Calculated properties

When AlAsTe [Pca2₁] (T = 600 K) is calculated with r2SCAN, the phonon frequency below which 50% of the heat is carried is 63 cm-1 and the phonon frequency below which 90% of the heat is carried is 99 cm-1.